First-principles data

With r2SCAN meta-GGA, we obtain for the BaPbLa2Ga2O8 (-111) surface (P-1, #2) (remark: perhaps lowered by a distortion) a surface energy per unit area of 0.80 J m⁻².
With r2SCAN+rVV10, we obtain for the Rb16PdGe7Cl46 (211) surface (I4/mmm, #139) a surface energy per unit area of 0.29 J m⁻².
Calculations on the Ag2InGaTe2Se2 (001) surface (Pc, #7) with r2SCAN meta-GGA yield a surface energy per unit area of 0.28 J m⁻².
With r2SCAN+rVV10, we obtain for the CdTe2 (210) surface (Pa-3, #205) a surface energy per unit area of 0.43 J m⁻².
Calculations on the TiP2O7 (001) surface (P2_1/c, #14) with r2SCAN+rVV10 yield a surface energy per unit area of 1.00 J m⁻².
With r2SCAN+rVV10, we obtain for the (321) surface of (SF3)(BF4) (I-4) (remark: perhaps lowered by a distortion) a surface energy per unit area of 0.08 J m⁻².
Calculations on the Cs2TlAs3P4 (011) surface (Pnma, #62) with r2SCAN+rVV10 yield a surface energy per unit area of 0.17 J m⁻².
Calculations on the Pd5Cu2In2 (201) surface (P4_2/mnm, #136) with r2SCAN meta-GGA yield a surface energy per unit area of 1.41 J m⁻².